Calculated properties

Formula	Case	Functional	Remark	Spin-up minus spin-down s-electron count in the atomic PAW sphere [electrons]	p-orbital spin population in the atom's PAW sphere [electrons]	Local d spin magnetization in the PAW sphere [electrons]
low-density amorphous structure of InGaZnO4 at 4.75 grams per cubic centimetre	In atom (neighbours O at 2.11, 2.11, 2.15, 2.16 and 2.24 Å; nearest metal Zn at 2.92 Å; 2.5 Å from the defect) at interstitial H (charge 0; as H on metal; nearest metals In at 2.3 Å, In at 2.5 Å, In at 2.6 Å, Ga at 2.7 Å and In at 2.8 Å)	LAK on r2SCAN geometries	a learned potential made the glass; the structure isn't a minimum in HSE06; this form is never the stable one in HSE06	-0.005	-0.005	0.001